Ga2AlAsSb2 (Cm), Mg substituting for Al, 1 in 6 / HSE06 (remark: doubtful: it includes the strain energy of another functional's geometry) / energy of substitution: 0.76 eV
La6Ir2PtNi (R3), neutral interstitial hydrogen atom, supercell of 30 atoms / PBEsol / average DOS within approximately ±0.4 eV of the Fermi level: 0.751 states/eV per atom
Ba2Sr3Ga5Sn (P-6m2), neutral H interstitial, 33-atom cell / PBEsol / largest displacement of a host atom: 0.113 Å
RhAuIn4, (101) surface slab, t_film ≈ 7 Å, surface ∥ parent {111}_cubic, outermost In → Tl / HSE06 / computed E_gap: 0.00 eV
Mo4SSe5Te2 (P3m1), neutral missing tellurium atom (site 2 of 2), pure-element reservoirs, 36-atom supercell / rev-vdW-DF2 / formation enthalpy: 2.06 eV
Be2HgZnTe4 (P3m1), (11-20) surface, 6.3 Å film / HSE06 / electron affinity χ: 3.48 eV
AcTlSe2 (R-3m) / MACE-MPA-0 (machine-learned potential) / formation enthalpy: -1.45 eV/atom
Ca2IrZn6 (P-3m1), (0001) surface, 6.0 Å film / r²SCAN / nearest-neighbor distance averaged over all atoms: 2.690 Å / film thickness (nucleus to nucleus): 4.015 Å / shortest interatomic distance d_min: 2.581 Å